DFT results

CdGeNa₂O₄ in I-4, no. 82
functional: MACE-MPA-0 (machine-learned potential)
bulk modulus B: 63 GPa

Cd₃ZnTe₄ (cadmium zinc telluride) in I-42m, no. 121
functional: r²SCAN
bulk modulus B: 43 GPa

Ni₂CuIn intermetallic in I4/mmm, no. 139
functional: SevenNet-0 (machine-learned potential)
bulk modulus B: 155 GPa

NbCrP in P-62m
functional: MACE-MPA-0 (machine-learned potential)
bulk modulus B: 267 GPa

WNi2Cu in P4/mmm
functional: PBEsol
bulk modulus B: 229 GPa

Mn₄ZnGaC₂ (manganese zinc gallium carbide) in P-6m2, no. 187
functional: PBEsol
bulk modulus B: 181 GPa

SrMgZn₃O₅ (strontium magnesium zinc oxide) in Cm, no. 8
functional: rigid-ion Morse (force field)
bulk modulus B: 106 GPa

Y₄Zn₃Al intermetallic in R-3m, no. 166
functional: PBEsol
bulk modulus B: 67 GPa

Li₆P₂Se₅Te₃ in P1, no. 1
functional: PET-OMat-S (machine-learned potential)
bulk modulus B: 23 GPa

Hg2Zn3CdS2Se4 in P1
functional: PET-OMat-S+D3(BJ) (machine-learned potential)
bulk modulus B: 58 GPa

PdRh₄Pt₃Ag₄ intermetallic in Cm, no. 8
functional: MACE-MPA-0 (machine-learned potential)
bulk modulus B: 163 GPa

MgCdSe₂ (magnesium cadmium selenide) in Cm, no. 8
functional: r²SCAN
bulk modulus B: 51 GPa

Ca2LaZn3 in P4/mmm
functional: PET-MAD-S 1.6 (machine-learned potential)
bulk modulus B: 38 GPa

SrIr₂SnSb (strontium iridium tin antimonide) in P4/nmm, no. 129
functional: PET-OMAD-S (machine-learned potential)
bulk modulus B: 115 GPa

As₄Cd₂SiSn in I-4, no. 82
functional: PET-OMat-S (machine-learned potential)
bulk modulus B: 51 GPa

Rb4Zn2PbSn in Amm2
functional: MACE-MPA-0 (machine-learned potential)
bulk modulus B: 10 GPa

Cd₂HgSe₂Te in Imm2, no. 44
functional: PBEsol
bulk modulus B: 48 GPa

Y₆Ag₄AlGa intermetallic in C2/m, no. 12
functional: r²SCAN
bulk modulus B: 71 GPa

Ti₂VSi₃ (titanium vanadium silicide) in Amm2, no. 38
functional: PET-OMat-S (machine-learned potential)
bulk modulus B: 145 GPa

Rb2SnZn2Te4 in C2/m
functional: PBEsol
bulk modulus B: 23 GPa

Zr₆InC (zirconium indium carbide) in R-3, no. 148
functional: PBEsol
bulk modulus B: 107 GPa

LaNi₄In₆ intermetallic in I-42m, no. 121
functional: PBEsol
bulk modulus B: 98 GPa

MgZr4Cu in P4/mmm
functional: PBEsol
bulk modulus B: 83 GPa

Pt₂Al intermetallic in Pnma, no. 62
functional: EAM (force field)
remark: doubtful: it relaxed to a cell whose proportions differ from the given one's by over 8%
bulk modulus B: 227 GPa